monoclinic HfO2, zirconium-tungsten pair (Zr_Hf–W_Hf), charge 0, spin 1, about C1 symmetry, nucleus: Hf with 7 O at 2.04 to 2.24 Å, 3.4 Å from the atom with the most spin | DD-PBE0 on HSE06 geometries (remark: hardly checked against measurements for such a metal; the isotropic part lacks core polarization) | isotropic hyperfine coupling constant of ¹⁷⁷Hf: 6.19 MHz | ¹⁷⁷Hf anisotropic hyperfine parameter b (A∥ = a + 2b): 0.23 MHz
antiferrodistortive SrTiO3, osmium incorporated on the titanium sublattice (Os_Ti), spin magnetic moments of 2 and 1 μB in charge states 0 and -1, respectively | HSE06 (remark: depends on the cell's size; may include a distortion of the host itself) | (0/1−) acceptor level above the valence band: 2.87 eV | (0/1−) acceptor level below the conduction band: 0.48 eV
Y+P co-substituted HfO2 with the tetragonal P42/nmc structure (cation-site fractions: 3.12% Y, 3.12% P), stress-free, Hf30YPO64 SQS supercell, one configuration | r2SCAN+rVV10 (remark: the tetragonal cell is distorted, and is tetragonal only on average; the cell is held, and may deform if free) | mean Born dynamical charge of Y: 3.96 e | mean Born dynamical charge of Hf: 5.24 e | mean Born dynamical charge of P: 4.07 e | mean Born dynamical charge of O: -2.58 e
monolayer SnGeSe2 in the SnS structure, Ge and Se on top, Sn and Se at the bottom, with no polar displacement, on the polar form's lattice | r2SCAN (remark: not checked against measurements) | relative energy E_rel with the polar configuration as reference: 483.58 meV per 4-atom cell